Within DFT (r2SCAN), Li₃InU₃Se₈ [R-3m] is found to have a magnitude of the spin contribution to the uranium magnetic moment in the presence of SOC of 2.30 μB and a net spin magnetisation including spin-orbit coupling of 7.60 μB per formula unit. MnAl2I2Br6 [C2/m] was studied in r2SCAN+U+rVV10, where its magnitude of the spin contribution to the manganese magnetic moment in the presence of SOC equals 4.56 μB. Ac₂UPuN₄ [P2/m] was studied in DFT (r2SCAN), where its magnitude of the spin contribution to the uranium magnetic moment in the presence of SOC equals 0.11 μB and its magnitude of the spin contribution to the plutonium magnetic moment in the presence of SOC equals 4.00 μB. LaPuN2I [P21/m] was studied in DFT (r2SCAN), where its magnitude of the spin contribution to the plutonium magnetic moment in the presence of SOC equals 3.32 μB.